Compound & Space group & experiment & Functional & Result \\
\hline
NaUI4 & C2/m, #12 & - & r²SCAN+rVV10 & in-plane electron mass 0.82 m_0; electron effective mass for density of states calculations 0.89 m_0; effective DOS N_c (T = 300 K) 2.1e+19 per cm³; ΔE to next CB (same spin) 0.67 eV; spin splitting between the conduction band edges 0.62 eV; hole effective mass m_p* 6.8 m_0 \\
SnS & P-1 & SnS (orthorhombic, Pnma): hole mass = 0.95 m_e (density-of-states) & r²SCAN+rVV10 & in-plane electron mass 0.75 m_0; electron effective mass for density of states calculations 0.37 m_0; effective DOS N_c (T = 300 K) 5.7e+18 per cm³; CB1–CB2 separation 1.61 eV; hole effective mass m_p* 0.30 m_0; in-plane hole effective mass m*_h,∥ 0.23 m_0 \\
GaTeF & Pm, #6 & - & r²SCAN+rVV10 & in-plane electron mass 0.26 m_0; electron effective mass for density of states calculations 1.2 m_0; effective DOS N_c (T = 300 K) 3.1e+19 per cm³; CB1–CB2 separation 0.24 eV; hole effective mass m_p* 0.53 m_0; in-plane hole effective mass m*_h,∥ 0.40 m_0 \\
GdCrI6 & C2 & - & r²SCAN+U+rVV10 & in-plane electron mass 3.3 m_0; electron effective mass for density of states calculations 2.4 m_0; effective DOS N_c (T = 300 K) 9.2e+19 per cm³; ΔE to next CB (same spin) 0.10 eV; spin splitting between the conduction band edges 1.20 eV; hole effective mass m_p* 1.6 m_0 \\
AuN2Te & P-1, #2 & - & r²SCAN+rVV10 & in-plane electron mass 0.51 m_0; electron effective mass for density of states calculations 2.9 m_0; effective DOS N_c (T = 300 K) 1.2e+20 per cm³; CB1–CB2 separation 1.82 eV; hole effective mass m_p* 1.7 m_0; in-plane hole effective mass m*_h,∥ 1.1 m_0 \\
Ge2VI6 & C2/m & - & r²SCAN+U+rVV10 & in-plane electron mass 0.45 m_0; electron effective mass for density of states calculations 1.4 m_0; effective DOS N_c (T = 300 K) 4.1e+19 per cm³; ΔE to next CB (same spin) 0.02 eV; spin splitting between the conduction band edges 0.02 eV; hole effective mass m_p* 1.3 m_0 \\
BiCuF6 & C2/m, #12 & - & r²SCAN+rVV10 & in-plane electron mass 8.9 m_0; electron effective mass for density of states calculations 9.1 m_0; effective DOS N_c (T = 300 K) 6.9e+20 per cm³; ΔE to next CB (same spin) 0.00 eV; hole effective mass m_p* 1.7 m_0; in-plane hole effective mass m*_h,∥ 1.2 m_0 \\
MgNiCo5O12 & P1, #1 & - & r²SCAN+U+rVV10 & in-plane electron mass 11 m_0; electron effective mass for density of states calculations 10 m_0; effective DOS N_c (T = 300 K) 8.2e+20 per cm³; ΔE to next CB (same spin) 0.08 eV; hole effective mass m_p* 11 m_0; in-plane hole effective mass m*_h,∥ 7.3 m_0 \\
AgAuBr4 & C2/c, #15 & - & r²SCAN+rVV10 & in-plane electron mass 1.1 m_0; electron effective mass for density of states calculations 1.1 m_0; effective DOS N_c (T = 300 K) 3e+19 per cm³; CB1–CB2 separation 0.41 eV; hole effective mass m_p* 1.3 m_0; in-plane hole effective mass m*_h,∥ 1.1 m_0 \\
Bi2Se3 & C2/m & Bi2Se3 (R-3m): hole mass = 0.125 m_e & r²SCAN+rVV10 & in-plane electron mass 0.23 m_0; electron effective mass for density of states calculations 0.54 m_0; effective DOS N_c (T = 300 K) 1e+19 per cm³; CB1–CB2 separation 0.37 eV; hole effective mass m_p* 0.71 m_0; in-plane hole effective mass m*_h,∥ 0.71 m_0 \\
C4H6FKN2O6S & P-1, #2 & - & r²SCAN+rVV10 & in-plane electron mass 15 m_0; electron effective mass for density of states calculations 14 m_0; effective DOS N_c (T = 300 K) 1.3e+21 per cm³; CB1–CB2 separation 0.01 eV; hole effective mass m_p* 17 m_0; in-plane hole effective mass m*_h,∥ 16 m_0 \\
C2H5ClZn & Pbca, #61 & - & r²SCAN+rVV10 & in-plane electron mass 0.95 m_0; electron effective mass for density of states calculations 0.97 m_0; effective DOS N_c (T = 300 K) 2.4e+19 per cm³; CB1–CB2 separation 0.00 eV; hole effective mass m_p* 9.0 m_0; in-plane hole effective mass m*_h,∥ 15 m_0 \\
V3OF11 & P21, #4 & - & r²SCAN+U+rVV10 & in-plane electron mass 13 m_0; electron effective mass for density of states calculations 17 m_0; effective DOS N_c (T = 300 K) 1.8e+21 per cm³; ΔE to next CB (same spin) 0.02 eV; hole effective mass m_p* 8.3 m_0; in-plane hole effective mass m*_h,∥ 5.5 m_0 \\
Ca2HgCl6 & C2/m, #12 & - & r²SCAN+rVV10 & in-plane electron mass 0.60 m_0; electron effective mass for density of states calculations 0.60 m_0; effective DOS N_c (T = 300 K) 1.2e+19 per cm³; CB1–CB2 separation 2.83 eV; hole effective mass m_p* 1.9 m_0; in-plane hole effective mass m*_h,∥ 2.1 m_0 \\
C2H7NaO4S2 & Pna21, #33 & - & r²SCAN+rVV10 & in-plane electron mass 0.64 m_0; electron effective mass for density of states calculations 1.6 m_0; effective DOS N_c (T = 300 K) 5.3e+19 per cm³; CB1–CB2 separation 0.00 eV; hole effective mass m_p* 5.5 m_0; in-plane hole effective mass m*_h,∥ 3.8 m_0 \\
TmSI & Pmmn, #59 & - & r²SCAN+rVV10 & in-plane electron mass 0.63 m_0; electron effective mass for density of states calculations 1.1 m_0; effective DOS N_c (T = 300 K) 2.7e+19 per cm³; CB1–CB2 separation 0.23 eV; hole effective mass m_p* 0.77 m_0; in-plane hole effective mass m*_h,∥ 0.73 m_0 \\